{"compound": "Mg3P2 (magnesium phosphide)", "space_group": "P-3m1", "system": "(11-20) facet, 10.3 Å thin film", "method": "DFT-PBE", "remark": "doubtful: it includes the strain energy of another functional's geometry", "surface energy σ [J/m²]": 0.85}
{"compound": "ZnSiBi2", "space_group": "R3m", "system": "(11-20) surface, 9.0 Å film", "method": "PBE+D4", "remark": "doubtful", "mean density of states in a window of roughly ±0.2 eV centred on EF [states/eV per atom]": 0.196}
{"compound": "intermetallic Li4Mg2AuGa", "space_group": "R3m", "method": "DFT-PBE", "lattice parameter along the a axis [Å]": 4.597, "lattice constant c [Å]": 22.61, "ρ [g/cm3]": 4.131, "mean NN distance [Å]": 2.800, "shortest nearest-neighbor distance [Å]": 2.789}
{"compound": "KNaTe (potassium sodium telluride)", "space_group": "Pnma", "method": "PBE0@PBE", "calculated band-gap energy [eV]": 3.35}
{"compound": "wurtzite AlN", "system": "neutral Al vacancy, simulation box of 36 atoms", "method": "DFT-PBEsol", "mean outward relaxation of the nearest neighbours around the defect [Å]": 0.189, "largest displacement magnitude among host-lattice atoms [Å]": 0.212}
{"compound": "Pt2GeSi", "space_group": "P21/m", "system": "(010) surface, 7.3 Å film", "method": "DFT-PBEsol", "mean NN distance [Å]": 2.394, "film thickness measured between the outermost atomic centers [Å]": 5.876, "shortest nearest-neighbor distance [Å]": 2.346}
{"compound": "K2TlBi3S6 (potassium thallium bismuth sulfide)", "space_group": "C2/m", "method": "DFT-r2SCAN", "ρ [g/cm3]": 5.587, "mean NN distance [Å]": 2.929, "lattice parameter along the a axis [Å]": 7.143, "b-axis lattice constant [Å]": 12.37, "lattice constant c [Å]": 7.784, "lattice angle β of the conventional cell [degrees]": 107.8}
{"compound": "Ge2SiN4", "space_group": "I-42d", "system": "Sb substituting for Ge, 1 in 8", "method": "DFT-r2SCAN", "lattice parameter along the a axis [Å]": 6.837, "lattice constant c [Å]": 6.622, "average distance from the dopant site to its 4 nearest neighbors [Å]": 2.078, "ΔV/V (per-atom volumes) [%]": 3.501}
{"compound": "(11-20) C2SiTa surface", "space_group": "P3m1", "system": "4.8 Å thin film", "method": "DFT-r2SCAN", "calculated band-gap energy [eV]": 0.00}
{"compound": "HfTaNbC3", "space_group": "Imm2", "method": "DFT-PBE", "mean density of states in a window of roughly ±0.2 eV centred on EF [states/eV per atom]": 0.289}
{"compound": "Pt2SSe7Sn2", "system": "sheet", "method": "HSEsol", "remark": "doubtful", "EA [eV]": 4.59}
{"compound": "TaMoN2 (tantalum molybdenum nitride)", "space_group": "P-3m1", "method": "SevenNet-0 (machine-learned potential)", "bulk modulus [GPa]": 365}